Ag₂ZnAuCl₆ [P1] by r²SCAN+rVV10 shifted to the HSE06 gap → refractive index n for 589 nm light polarised at 13° to the c axis 1.60, refractive index at 589 nm for light polarized at 47° to a 1.94, refractive index for 589 nm light polarised at an angle of 35° to the b-axis 2.20
RbNbCl₆ [R3̄] by r²SCAN+rVV10 shifted to the HSE06 gap → ordinary refractive index at 589 nm 2.16, refractive index n in the crystallographic c direction at λ = 589 nm 2.15
Tl₃SBr [C2/m] by r²SCAN+rVV10 shifted to the HSE06 gap → refractive index at 589 nm for light polarized at 40° to a 3.31, refractive index n for 589 nm light polarised at 26° to the c axis 3.45, b-axis refractive index at 589 nm 3.91
Zn₂TaMoO₆ [P2₁/m] by r²SCAN+U shifted to the HSE06 gap → b-axis refractive index at 589 nm 2.33, refractive index n for 589 nm light polarised at 35° to the c axis 2.47, refractive index at 589 nm for light polarized at 33° to a 2.51
KSc(CO₃)₂ [R3̄] by r²SCAN shifted to the HSE06 gap → ordinary refractive index at 589 nm 1.72, refractive index n in the crystallographic c direction at λ = 589 nm 1.53
EuBe₂(BO₃)₂ [Fddd] by r²SCAN shifted to the HSE06 gap → n (E ∥ a, λ = 589 nm) 1.65, b-axis refractive index at 589 nm 1.69, refractive index n in the crystallographic c direction at λ = 589 nm 1.70
AlTeBr [P2₁/c] by r²SCAN+rVV10 shifted to the HSE06 gap → index of refraction at 589 nm approximately perpendicular to the bc-plane 2.23, refractive index n for 589 nm light polarised at 4° to the c axis 2.39, b-axis refractive index at 589 nm 2.40
Y₂Cr₃O₁₂ (yttrium chromate(VI)) [Fddd] by r²SCAN shifted to the HSE06 gap → n (E ∥ a, λ = 589 nm) 2.29, b-axis refractive index at 589 nm 2.17, refractive index n in the crystallographic c direction at λ = 589 nm 2.17
C30H30N4O8 [P-1] by r²SCAN+rVV10 shifted to the HSE06 gap → refractive index at 589 nm for light polarized at 26° to a 1.56, refractive index for 589 nm light polarised at an angle of 37° to the b-axis 1.95, refractive index n for 589 nm light polarised at 42° to the c axis 2.14
C₁₀H₁₈O₃ [P1̄] by r²SCAN+rVV10 shifted to the HSE06 gap → refractive index for 589 nm light polarised at an angle of 9° to the b-axis 1.57, refractive index n for 589 nm light polarised at 23° to the c axis 1.60, refractive index at 589 nm for light polarized at 26° to a 1.62
Ag3In2GaSe6 [C2] by r²SCAN+rVV10 shifted to the HSE06 gap → b-axis refractive index at 589 nm 2.85, refractive index at 589 nm for light polarized at 5° to a 2.96, refractive index at 589 nm for light polarized nearly perpendicular to the ab plane 2.97
Cd(C4H3N2Cl)2(SCN)2 [P-1] by r²SCAN+rVV10 shifted to the HSE06 gap → refractive index n for 589 nm light polarised at 52° to the c axis 1.59, refractive index for 589 nm light polarised at an angle of 52° to the b-axis 1.84, refractive index at 589 nm for light polarized at 28° to a 2.11